Q: What does r²SCAN+rVV10 give for the reaction O-H* + SnI4 → O-SnI3* + HI (first ligand exchange) on (101) face of α-cristobalite (SiO2) bearing 4.9 single silanols (≡Si–OH) per square nanometre (in-plane supercell area of 1.63 nm²)?
A: The highest occupied level of the slab relative to the vacuum level before the reaction is -8.31 eV, the slab ε_LUMO referenced to the vacuum level (before reaction) is -1.60 eV, the vacuum-aligned highest occupied eigenvalue of the slab in the final state without any gas-phase product is -7.14 eV and the position of the reacted slab's lowest empty electronic state relative to E_vac after release of any product gas is -4.07 eV.

Q: What does rev-vdW-DF2 give for solid Fe(C7H3N2)(C5H5) (C7H3N2 has SMILES N#CC1=CC=CC1=C=[N-]) (molecular solid, P21/m, 2 f.u. per primitive cell) (remark: this method missed its lab check on differences between like compounds; this functional's sublimation energies depend on the pseudopotentials)?
A: The static-lattice sublimation energy is 119.7 kJ mol⁻¹, the ΔH_sub(298 K) is 114.0 kJ mol⁻¹, the negative of the intermolecular lattice energy is 121.8 kJ mol⁻¹ and the molecular relaxation energy (gas-phase minimum minus isolated molecule at its crystal geometry) is -2.1 kJ mol⁻¹.

Q: What does HSE06 on r²SCAN+rVV10 geometries give for P42/nmc HfO2 with 3.12% of the anion sites occupied by N and 3.12% by H (Hf32O60N2H2 periodic cell, no epitaxial constraint, relaxed lattice) (remark: not checked against measurements)?
A: The calculated E_gap (counting any defect levels) is 5.34 eV.

Q: What does ωB97M-V/SMD//B3LYP-D4 give for the second transition state in the aqueous cleavage of the Si-C bond of Si(OH)3-CH3 (a cluster model of a low-k organosilicate) by F⁻ (4 further explicit waters, etchant at 1 mol/L, associative path; at this point: Si-C breaks and H transfer)?
A: The Si-C WBO (bond to leaving group) is 0.22, the IAO net charge q(Si) of the central atom is 1.92 e and the intrinsic atomic orbital (IAO) charge of the departing carbon is -0.99 e.

Task: estimate the ωB97X-D3(BJ) result for the encounter complex for gas-phase conversion of HfH2F2 and AlH3 into HfH3F and AlH2F by ligand exchange (in the singlet electronic state).
Answer: entropy relative to the separated reactants at 298 K and 1 bar -145.2 J/(mol K), length of the extra hafnium-aluminum bond connecting the two reaction partners 2.66 Å, Hf-Al Mayer bond order (extra bond between the reactants) 0.50, length of the extra hafnium-hydrogen bond connecting the two reaction partners 2.19 Å, Hf-H Mayer bond order (extra bond between the reactants) 0.28 and length of the extra hydrogen-aluminum bond connecting the two reaction partners 1.65 Å

Q: What does HSE06 give for an O vacancy with added F near the interface of orthorhombic Hf0.5Zr0.5O2(100) on amorphous SiO2 (at a depth of 0.6 Å in amorphous SiO2 from interface 1) (remark: one site in one model; this method missed its lab check)?
A: The isotropic Si-29 hyperfine coupling constant of the atom with the largest spin density, charge state 0 is -1266.5 MHz.

Task: estimate the HSE06 on r²SCAN+rVV10 geometries result for GaN with dual cation substitution by Ca (16.7%) and Zr (16.7%) in the layered-hexagonal (h-BN-type) phase, layers held planar (film constrained in plane to the (0001) net of the wurtzite phase, equibiaxial strain +2%, alloy modeled by one Ga32Ca8Zr8N48 SQS) (remark: not checked against measurements).
Answer: energy relative to the wurtzite film 255.4 meV per formula unit

Q: What does HSE06 on r²SCAN geometries give for an In atom (bonded to 5 O; 3.28 Å from the defect) at interstitial H (charge +1; as a hydroxyl; nearest metals In at 2.6 Å, In at 2.8 Å, In at 2.9 Å, In at 2.9 Å and In at 3.1 Å) in amorphous In-Zn oxide (In:Zn = 5:1) (remark: such values missed their lab check, which had only other elements; a learned potential made the glass)?
A: The ¹¹⁵In NQCC (C_Q) is 338 MHz.

Task: estimate the HSE06 result for Mn on Hf's site in HfZrO4 (Pc) (polar orthorhombic phase, Hf and Zr in alternate (001) planes, charge -1, spin 2, about C1 symmetry, nucleus: O with 2 Zr at 2.07 to 2.17 Å, 1 Hf at 2.15 Å and 1 Mn at 2.44 Å, 2.44 Å from the atom with the most spin).
Answer: smallest-magnitude principal value of the ¹⁷O hyperfine tensor -4.73 MHz, ¹⁷O HFC principal value Aii (second largest in magnitude) -4.85 MHz, ¹⁷O HFC principal value Aii (greatest in magnitude) -9.92 MHz and core correction A1c to the ¹⁷O Fermi-contact hyperfine coupling 0.95 MHz

Q: What does HSE06 give for a pair made of a Sn-for-Ga substitution and a Li-for-Ga substitution in monoclinic Ga2O3 (energetically preferred configuration in each charge state) (remark: the supercell may bias an open shell's anisotropy; not checked against measurements)?
A: The defect level E(0/-1) − Ev, hydrostatic strain with ΔV/V₀ = -1.5% is 1.181 eV, the defect level E(0/-1) − Ev, hydrostatic strain with ΔV/V₀ = +1.5% is 1.185 eV, the CTL (0/-1) referenced to the valence band edge, -2% in-plane biaxial strain on (001) is 1.159 eV, the CTL (0/-1) referenced to the valence band edge, +2% in-plane biaxial strain on (001) is 1.091 eV, the defect level E(0/-1) − Ev, uniaxially stressed along [100] to -1% strain is 1.178 eV and the defect level E(0/-1) − Ev, uniaxially stressed along [100] to +1% strain is 1.185 eV.

Task: estimate the PBEsol on HSE06 geometries result for interstitial vanadium (V, which isn't a vacancy) in zinc-blende SiGe (F-43m) (an ordered alloy, charge +1, spin 2, about Td symmetry, nucleus: Ge with 4 Si at 2.38 to 2.40 Å, 4.89 Å from the atom with the most spin, mean of 4 alike) (remark: the ground state is unsure; not a gapped ground state in this method; the isotropic part lacks core polarization).
Answer: isotropic component of the germanium-73 hyperfine tensor -2.93 MHz and ⁷³Ge anisotropic hf coupling A_aniso (A∥ = A_iso + 2A_aniso) -0.26 MHz

Task: estimate the HSE06+D3(BJ)//r²SCAN+rVV10 result for a 4-atom In cluster on bare wurtzite ZnO(10-10) (lowest form found, unreacted with the surface) (remark: the same calculation in r2SCAN+rVV10 missed its lab check; the program warned about an electronic state).
Answer: energy gain per atom on clustering of isolated adatoms (positive if clustering is favorable) 0.32 eV

Q: What does HSE06 on r²SCAN+rVV10 geometries give for antipolar orthorhombic Pbca ZrO2 with cation fractions of 3.12% germanium and 3.12% cerium (fully relaxed, single Zr30GeCeO64 SQS) (remark: not checked against measurements)?
A: The calculated E_gap (counting any defect levels) is 4.07 eV.

Task: estimate the r²SCAN on r²SCAN+rVV10 geometries result for a surface Ti atom (bonded to 3 N, and to 2 F of the adsorbate; 1.0 Å above the adsorbate-free surface's top heavy atom) beside reacted F2 (split into 2 × F (on Ti)) on TiN(111), with a full layer of NH in the places of the next N (coverage 1.08 per nm²) (remark: an idealized termination; other products may be lower).
Answer: ground-state Bader charge of Ti 2.24 e and final-state Bader charge of Ti, including the core-hole charge 1.91 e

Q: What does r²SCAN+rVV10 on rescaled r²SCAN geometries give for interstitial He in WSi2 (I4/mmm) (under 1 bar of He, if no compound forms) (remark: not checked against measurements)?
A: The log10 of the equilibrium concentration of dissolved He in atoms per host atom at 100 °C is -86.6, the log10 of the equilibrium concentration of dissolved He in atoms per host atom at 400 °C is -51.0 and the log10 of the equilibrium concentration of dissolved He in atoms per host atom at 800 °C is -34.6.

Task: estimate the HSE06 result for a Sn-for-Sb substitution in ordered AlSb0.5As0.5 (P-4m2) (ordered alloy).
Answer: shortest Sn–Al bond length, q = +1 2.62 Å, off-center displacement of Sn (charge state +1) 0.22 Å, shortest Sn–Al bond length, q = 0 2.60 Å and off-center displacement of Sn (charge state 0) 0.10 Å

Task: estimate the HSE06 on r²SCAN geometries result for a Ga atom (bonded to 5 O; 2.55 Å from the defect) at interstitial H (charge -1; as H on metal; nearest metals Ga at 1.5 Å, Ga at 2.5 Å, Ga at 3.0 Å, Ga at 3.1 Å and Ga at 3.3 Å) in a-InGaO (In:Ga = 1:2) (remark: such values missed their lab check; a learned potential made the glass; usually not the lowest form at this charge).
Answer: ⁷¹Ga NMR quadrupolar coupling parameter C_Q 20.8 MHz

Task: estimate the PBEsol (partly with r²SCAN force constants) + T-matrix and Boltzmann transport result for a Hf-for-In substitution in InN ([defect] = 1×10²⁰ cm⁻³, q = +1, ignoring scattering from mobile carriers) (remark: the same calculation in r2SCAN missed its lab check on dopants that give free carriers; the defect's scattering is probably a little low; the host's gap nearly or wholly closes in this functional).
Answer: 300 K lattice thermal conductivity k⊥c 87.0 W/(m K) and lattice thermal conductivity along the c axis at 300 K 92.0 W/(m K)

Q: What does ωB97M-V/SMD//B3LYP-D4 give for the Ti–O scission reaction between HF and a water-solvated titanium silicate cluster (Ti(OSiH3)2(OH)-OSiH3) (1 M etchant, 3 more waters treated explicitly, bond from the metal to the incoming group forms first) (remark: this method missed its lab check; includes the metal's uptake of water; the metal may hold too few waters; forms with a further bridge, which can be much lower, were left out)?
A: The G(product complex) − G(separated reactants) at 25 °C is -8.5 kJ mol⁻¹.

Q: What does r²SCAN+rVV10 give for a shorted Al0.86Sc0.14N thin-film capacitor (wurtzite structure, (0001) orientation) with MoN(0001) electrodes terminated by nitrogen (MoN of NiAs structure type constrained to the film's in-plane cell, ordered alloy 8 cationic layers thick with minority cations along zigzag chains, one domain, sharp interfaces) (remark: not checked against measurements; an electrode reconstructed; sensitive to spin)?
A: The out-of-plane internal field E_int in the film (positive if parallel to the polarization) is 4.2 MV/cm.

Q: What does r2SCAN give for an N vacancy near the interface of SiO2 on Si3N4 (model 2) (within a-Si3N4, 2.2 Å beyond interface 2, first shell of 3 Si) (remark: one site in one model; one charge is only metastable; the glass itself may hold the carrier; the defect moves or rebonds away from this site; the same calculation in HSE06 missed its lab check)?
A: The defect level (-1/-3) above EV of a-Si3N4 is 3.62 eV.

Q: What does rev-vdW-DF2 give for the reaction Pt(CH3)3(Cp)* → Pt(CH2)(CH3)2(Cp)* + H* on Si-terminated PtSi(011) (axes b < a < c) precovered with 5.7 Cl per nm² (1.58 nm² cell) (remark: this method missed its lab check on clean surfaces' barriers; the surface itself rearranges; the layer rearranges into a higher form than its reference, and a lower one may exist; it binds differently on the clean surface)?
A: The ETS(covered) − ETS(clean), both relative to the gas phase is 2.01 eV.

Task: estimate the r2SCAN result for an O atom (bonded to 3 Ga; 3.83 Å from the defect) at interstitial H (charge +1; as a hydroxyl; nearest metals Ga at 2.4 Å, Zn at 2.6 Å, Ga at 2.6 Å, Zn at 3.1 Å and Ga at 3.1 Å) in a-GaZnO (Ga:Zn = 5:1) (remark: such values missed their lab check; a learned potential made the glass; includes a lasting rearrangement of the glass).
Answer: ¹⁷O quadrupolar coupling constant C_Q 5.96 MHz and asymmetry parameter η of the electric field gradient tensor 0.25

Task: estimate the harmonic transition-state theory on rev-vdW-DF2 result for CH2CC* → CHCC* + H* on Co/Si-terminated CoSi2(110) (remark: this method missed its lab check on barriers).
Answer: log10 of the forward rate constant in s⁻¹ at 200 °C 7.3, log10 of the forward rate constant in s⁻¹ at 300 °C 8.4, log10 of the forward rate constant in s⁻¹ at 400 °C 9.1 and lg(k_rev/s⁻¹) at 300 °C, site-normalised, unit coverages 7.5